clean InAs(110) surface, reaction Bi (adatom) + As (top layer) → Bi (top layer) + As (adatom) (incorporation of an adatom), cell cross-section 1.57 nm² parallel to the surface by r2SCAN+rVV10 => Bader charge of the Bi adatom 0.06 e, Bader charge of the Bi atom in the top layer -0.26 e
cluster of 2 Ta atoms on the bare GaN(10-10) surface, lowest-energy geometry found, no chemical reaction with the support by GGA-PBEsol (remark: the same calculation in r2SCAN+rVV10 missed its lab check; the intact adatom is only metastable; rests on an intact structure that is metastable against reacting with the surface) => energy gain per atom on clustering of isolated adatoms (positive if clustering is favourable) -0.22 eV, ΔE for detaching one adatom to infinite separation on the surface -0.44 eV
β-ZrF4(100) carrying one extra ZrF4 formula unit, reaction Zr* + 4 F* + 4 iPrOH(g) → Zr(OiPr)4(g) + 4 HF(g) at the added Zr atom (originally bonded to 6 F), simulation cell with a 1.54 nm² cross-section parallel to the surface by rev-vdW-DF2//r2SCAN+rVV10 (remark: r2SCAN+rVV10 missed its lab check on which materials etch) => overall reaction energy per removed atom 3.05 eV
exchange reaction SnCl4(g) + SiF4(g) → SnCl3F(g) + SiClF3(g) by transition-state theory with Eckart tunneling on CCSD(T)//ωB97X-D3(BJ) (remark: not checked against measurements; its basis overbinds saddles with such heavy atoms, so the barrier is probably too low) => log₁₀ of the rate coefficient in cm³ molecule⁻¹ s⁻¹ at 100 °C in the high-pressure limit -33.7, log₁₀ of the rate coefficient in cm³ molecule⁻¹ s⁻¹ at 200 °C in the high-pressure limit -29.6, log₁₀ of the rate coefficient in cm³ molecule⁻¹ s⁻¹ at 300 °C in the high-pressure limit -26.8, log₁₀ of the rate coefficient in cm³ molecule⁻¹ s⁻¹ at 400 °C in the high-pressure limit -24.8
gas-phase oxidative addition IrCp + NH3 → IrH(NH2)Cp by transition-state theory with Eckart tunneling on ωB97M-V//ωB97X-D3(BJ) (remark: this method missed its lab check on rates; in ωB97M-V at 300 °C it's limited by collisions, so only an upper bound; needs a change of spin, so may be far slower; overstated, as the saddle lies below the reactants; may be far slower at low pressure; strong spin-orbit coupling is left out) => log_10(reactive collisions/total collisions) at 100 °C for the triplet path in the high-P limit 0.0, log_10(reactive collisions/total collisions) at 200 °C for the triplet path in the high-P limit 0.0, log_10(reactive collisions/total collisions) at 300 °C for the triplet path in the high-P limit 0.0, log_10(reactive collisions/total collisions) at 400 °C for the triplet path in the high-P limit -0.1
baddeleyite (ZrO2), silicon replacing zirconium complexed with titanium replacing zirconium (Si_{Zr}–Ti_{Zr}), charge -1, spin 1/2, about C1 symmetry, nucleus: Zr with 7 O at 2.06 to 2.29 Å, 3.34 Å from the atom with the most spin by PBEsol on HSE06 geometries (remark: hardly checked against measurements for such a metal; the isotropic part is numerically unsure by about 3 MHz; the isotropic part lacks core polarization) => ⁹¹Zr Fermi contact term A_iso -4.85 MHz
β-Si3N4(0001) with F and NH coverages of 6.0 and 6.0 nm⁻², respectively, ligand transfer F* + AlCl(CH3)2 → Cl* + AlF(CH3)2, which hands Cl to a top Si atom (originally bonded to 3 N and 1 F), simulation cell with a 1.50 nm² cross-section parallel to the surface by HSE06-D3(BJ)//r2SCAN+rVV10 (remark: r2SCAN+rVV10 missed its lab check on barriers; a higher saddle may lie on the way) => Ea from the adsorbed state 1.59 eV, relative energy of the transition state, with the separated reactants as zero 0.62 eV, highest overall barrier between any state and a later state, with the desorption step counted 1.59 eV
amorphous InGaZnO_x (In/Ga/Zn molar ratio 1/2/1), 12 non-hydroxyl O atoms (those within 4 Å of the defect) at interstitial H (charge +1; as a hydroxyl; nearest metals Ga at 2.4 Å, Ga at 2.8 Å, Ga at 2.8 Å, Zn at 2.8 Å and Ga at 2.9 Å) by r²SCAN (remark: not checked against measurements; a learned potential made the glass; includes a lasting rearrangement of the glass; without the cell's charged background, about 0.2 eV higher per unit of positive charge) => initial-state contribution to the mean oxygen 1s binding-energy shift from the same atoms in the absence of the defect 0.08 eV
HfO2(-111) (monoclinic, hydroxylated, 2.3 terminal OH + 2.3 bridging OH + 2.3 H2O per nm²), O atom (bonded to Ru, and to Hf of the surface) of intact adsorbed RuO4, adsorbate coverage of 0.76 per nm² by r2SCAN ΔSCF on r2SCAN+rVV10 geometries (remark: its lab check passed, but had no case like this; a bond of the surface opens) => initial-state part of BE(O 1s) − BE(substrate O 1s) 1.42 eV
reactant complex for gas-phase abstraction from Ga(C2H5)3 by atomic bromine to give Ga(CH3CH)(C2H5)2 and HBr, doublet spin state by ωB97X-D3(BJ) => interatomic distance R(C-H) for the bond cleaved during the reaction 1.10 Å, C–H Mayer BO (bond cleaved in the reaction) 0.93, d(Br–H) for the bond formed by the reaction 3.25 Å, Br-H Mayer bond order (bond formed by the reaction) 0.00
interstitial C near the interface between nitrided SiO2 and the (11-20) face of 4H-SiC, 0.9 Å into 4H-SiC from interface 2, bonded to 1 C + 2 Si at charge +2 and to 4 Si at charge -2 by HSE06 (remark: one site in one model; the defect moves or rebonds away from this site) => total spin magnetic moment (q = 0) 0.00 μ_B, shortest interatomic distance from the C atom to a bonded neighbour, Si, charge state 0 1.865 Å, intrinsic atomic orbital charge, C atom, q = 0 -1.06 e
H2O2* → 2 OH* step on Ir(111) bearing an adlayer of 2.9 CH2CHCH2/nm², 1.03 nm² of surface per periodic cell by rev-vdW-DF2 (remark: this method missed its lab check on clean surfaces' barriers; any barrier to entering the layer is left out) => ETS relative to the gas-phase reactant -0.53 eV
first intermediate in the aqueous cleavage of the Si-O bond of Si(OSiH3)(OH)F-OSiH3 (a cluster model of SiO2) by two HF, 3 further explicit waters, etchant at 1 mol/L, its parts already together, associative path; at this point: adduct by B3LYP-D4/C-PCM => Si–O(leaving group) distance 1.672 Å
Al(C2H5)Cl2 adsorbed on the (10-11) facet of Ni2Al3 with Al as the terminating layer by rev-vdW-DF2 (remark: this method missed its lab check on binding energies) => ΔG of adsorption at 200 °C and a pressure of 10 Pa, harmonic adsorbate model -1.05 eV, ΔG of adsorption at 300 °C and a pressure of 10 Pa, harmonic adsorbate model -0.78 eV, ΔG of adsorption at 400 °C and a pressure of 10 Pa, harmonic adsorbate model -0.51 eV
zincblende Si0.5Ge0.5, cobalt replacing silicon (Co_{Si}), ordered alloy, q = -1, S = 1, approximately Cs symmetry by PBEsol on HSE06 geometries => N↑ − N↓ summed over all Co atoms 1.35 electrons, N↑ − N↓ summed over all Ge atoms 0.36 electrons, N↑ − N↓ summed over all Si atoms 0.29 electrons
Al2SiO5-on-GaN heterostructure with (0001) substrate orientation, N atom (bonded to 1 Ge at 1.90 Å and 3 Ga at 1.98 to 2.00 Å; bonded to the added Ge; 1.5 Å into the GaN from the interface at the Ga face (0001) of GaN) at a Ga dangling bond (backed by three N) with Ge in place of the Ga (charge +1; spin moment 1 μB; 0.9 Å into the GaN from the interface at the Ga face (0001) of GaN) in a stack by PBEsol ΔSCF on HSE06 geometries (remark: atoms' shifts narrowly missed their lab check; one small model of the interface; the mean of any spin-split line) => N 1s XPS chemical shift relative to the average binding energy inside defect-free GaN 0.79 eV